compound & symmetry & system & method & electron affinity χ [eV] \\
\hline
(11$\bar{1}$)-oriented monoclinic Be$_{2}$Sn$_{2}$AsP$_{3}$ surface & C2 & terminated by P over Be, from the bulk band edges & HSE06 & 3.9 \\